| Formula | Symmetry | System | Theory | Remark | Result |
|---|---|---|---|---|---|
| rhombohedral LiNbO₃ | R3c | Ptᵢ defect | DD-RSH-CAM | a lower state may be missing; a charge may not be stable; the guest may have taken a host atom's site; this method missed its lab check on levels | emission width at 300 K (hole capture at charge +3) 0.88 eV |
| alpha-quartz GeO₂ | P3₁21 | Mn_Ge defect | DD-RSH-CAM | this method missed its lab check on levels | emission width at 300 K (electron capture at charge 0) 0.96 eV |